DFT results

According to DFT-r2SCAN, Sr2Ni3CuSi2 (P3m1, trigonal) has a Fermi-level density of states of 0.47 per eV per atom.
According to DFT-r2SCAN, Ba2Mn2S5 (P4/mmm, tetragonal) has a Fermi-level density of states of 0.31 per eV per atom.
At the r2SCAN+rVV10 level, TlUTiTe5 (Pmma, orthorhombic) shows a Fermi-level density of states of 0.28 per eV per atom.
According to DFT-r2SCAN, ScNbRu2 (P4/mmm, tetragonal) has a Fermi-level density of states of 0.25 per eV per atom.
At the DFT-r2SCAN level, Ti5Zn2Sn (I4/mmm) shows a Fermi-level density of states of 0.64 per eV per atom.
According to DFT-r2SCAN, La2RuRh3Si4 (P-4m2, tetragonal) has a Fermi-level density of states of 0.37 per eV per atom.
At the r2SCAN+rVV10 level, PtInTe4 (C2/m) shows a Fermi-level density of states of 0.38 per eV per atom.
At the DFT-r2SCAN level, Ti3Rh3Ge2Si (P-62m, hexagonal) shows a Fermi-level density of states of 1.00 per eV per atom.
According to DFT-r2SCAN, Sr2ZnGa3 (Fmmm, orthorhombic) has a Fermi-level density of states of 0.62 per eV per atom.
At the DFT-r2SCAN level, Sc3TlB (Pm-3m, cubic) shows a Fermi-level density of states of 0.78 per eV per atom.
At the DFT-r2SCAN level, Nb5Mo4Rh (P4/mmm, tetragonal) shows a Fermi-level density of states of 0.58 per eV per atom.
At the DFT-r2SCAN level, Zr3NbSb (C2/m, monoclinic) shows a Fermi-level density of states of 0.97 per eV per atom.
At the DFT-r2SCAN level, La4AuGa3 (Pmm2, orthorhombic) shows a Fermi-level density of states of 0.81 per eV per atom.
At the DFT-r2SCAN level, PdCuSn (I4mm, tetragonal) shows a Fermi-level density of states of 0.28 per eV per atom.
According to DFT-r2SCAN, Sc2GaAl2 (Amm2) has a Fermi-level density of states of 0.54 per eV per atom.
At the DFT-r2SCAN level, Ca3GaGe2 (Pnma, orthorhombic) shows a Fermi-level density of states of 0.51 per eV per atom.